{"compound": "TaW2SnS8", "space_group": "Cm", "method": "HSE06+D3(BJ)", "remark": "doubtful: it includes the strain energy of another functional's geometry", "formation energy [eV/atom]": -0.8}
{"compound": "Ag2 Ni1 O2", "space_group": "R-3m, No. 166", "system": "N(O), N doping level: 25%", "method": "PBEsol+DMFT", "largest lasting moment of a d shell in the paramagnet [μB]": 1.300, "largest instantaneous moment of a d shell [μB]": 1.592}